Calculations on Er(OH)2Cl in P21/m, #11 with r2SCAN+rVV10 yield a ratio of bulk modulus to shear modulus of 1.84, a longitudinal elastic wave velocity (v_l) of 4.36 km s⁻¹, a transverse sound velocity of 2.45 km s⁻¹, a mean sound speed of 2.73 km s⁻¹, a Debye temperature T_D of 361 K and a minimum lattice thermal conductivity κ_min of 1.0 W m⁻¹ K⁻¹. With r2SCAN meta-GGA, we obtain for Sr2Ru3O10 in P-1, #2 a ratio of bulk modulus to shear modulus of 2.62, a longitudinal elastic wave velocity (v_l) of 4.63 km s⁻¹, a transverse sound velocity of 2.33 km s⁻¹, a mean sound speed of 2.61 km s⁻¹, a Debye temperature T_D of 329 K and a minimum lattice thermal conductivity κ_min of 0.92 W m⁻¹ K⁻¹. With r2SCAN+U, we obtain for Ba2MnNbO6 in I4/mmm, #139 a ratio of bulk modulus to shear modulus of 1.65, a longitudinal elastic wave velocity (v_l) of 6.40 km s⁻¹, a transverse sound velocity of 3.70 km s⁻¹, a mean sound speed of 4.11 km s⁻¹, a Debye temperature T_D of 515 K and a minimum lattice thermal conductivity κ_min of 1.4 W m⁻¹ K⁻¹. Calculations on MgZn4Ga4 in I4/mmm with r2SCAN meta-GGA (remark: metallic, and in good metals electrons carry most of the heat) yield a ratio of bulk modulus to shear modulus of 6.44, a longitudinal elastic wave velocity (v_l) of 3.60 km s⁻¹, a transverse sound velocity of 1.29 km s⁻¹, a mean sound speed of 1.47 km s⁻¹, a Debye temperature T_D of 172 K and a minimum lattice thermal conductivity κ_min of 0.54 W m⁻¹ K⁻¹. Calculations on BaCoZn2Ge in P4/mmm, #123 with r2SCAN meta-GGA (remark: metallic, and in good metals electrons carry most of the heat) yield a ratio of bulk modulus to shear modulus of 1.73, a longitudinal elastic wave velocity (v_l) of 4.29 km s⁻¹, a transverse sound velocity of 2.45 km s⁻¹, a mean sound speed of 2.73 km s⁻¹, a Debye temperature T_D of 296 K and a minimum lattice thermal conductivity κ_min of 0.68 W m⁻¹ K⁻¹. Calculations on Pd4GeSi3 in Pm, #6 with r2SCAN meta-GGA (remark: metallic, and in good metals electrons carry most of the heat) yield a ratio of bulk modulus to shear modulus of 2.47, a longitudinal elastic wave velocity (v_l) of 5.46 km s⁻¹, a transverse sound velocity of 2.80 km s⁻¹, a mean sound speed of 3.14 km s⁻¹, a Debye temperature T_D of 378 K and a minimum lattice thermal conductivity κ_min of 1.0 W m⁻¹ K⁻¹. Calculations on TaTeS in P21/m, #11 with r2SCAN+rVV10 (remark: metallic, and in good metals electrons carry most of the heat) yield a ratio of bulk modulus to shear modulus of 1.87, a longitudinal elastic wave velocity (v_l) of 2.95 km s⁻¹, a transverse sound velocity of 1.65 km s⁻¹, a mean sound speed of 1.83 km s⁻¹, a Debye temperature T_D of 191 K and a minimum lattice thermal conductivity κ_min of 0.43 W m⁻¹ K⁻¹. Calculations on CdMoO2(PO4) in P21/c, #14 with r2SCAN+U yield a ratio of bulk modulus to shear modulus of 2.44, a longitudinal elastic wave velocity (v_l) of 6.10 km s⁻¹, a transverse sound velocity of 3.14 km s⁻¹, a mean sound speed of 3.52 km s⁻¹, a Debye temperature T_D of 447 K and a minimum lattice thermal conductivity κ_min of 1.3 W m⁻¹ K⁻¹. Calculations on NaMn3Cl8 in C2/m, #12 with r2SCAN+U+rVV10 yield a ratio of bulk modulus to shear modulus of 1.85, a longitudinal elastic wave velocity (v_l) of 3.49 km s⁻¹, a transverse sound velocity of 1.96 km s⁻¹, a mean sound speed of 2.18 km s⁻¹, a Debye temperature T_D of 228 K and a minimum lattice thermal conductivity κ_min of 0.51 W m⁻¹ K⁻¹. Calculations on BiMgCrO5 in P21/c, #14 with r2SCAN+U yield a ratio of bulk modulus to shear modulus of 2.28, a longitudinal elastic wave velocity (v_l) of 4.52 km s⁻¹, a transverse sound velocity of 2.38 km s⁻¹, a mean sound speed of 2.66 km s⁻¹, a Debye temperature T_D of 330 K and a minimum lattice thermal conductivity κ_min of 0.90 W m⁻¹ K⁻¹. Calculations on Ba2FeV2O9 in P21/m with r2SCAN+U yield a ratio of bulk modulus to shear modulus of 2.16, a longitudinal elastic wave velocity (v_l) of 4.44 km s⁻¹, a transverse sound velocity of 2.37 km s⁻¹, a mean sound speed of 2.65 km s⁻¹, a Debye temperature T_D of 321 K and a minimum lattice thermal conductivity κ_min of 0.84 W m⁻¹ K⁻¹. With r2SCAN meta-GGA, we obtain for SrMg2RhGa in P4/mmm, #123 (remark: metallic, and in good metals electrons carry most of the heat) a ratio of bulk modulus to shear modulus of 2.30, a longitudinal elastic wave velocity (v_l) of 4.58 km s⁻¹, a transverse sound velocity of 2.40 km s⁻¹, a mean sound speed of 2.69 km s⁻¹, a Debye temperature T_D of 277 K and a minimum lattice thermal conductivity κ_min of 0.63 W m⁻¹ K⁻¹.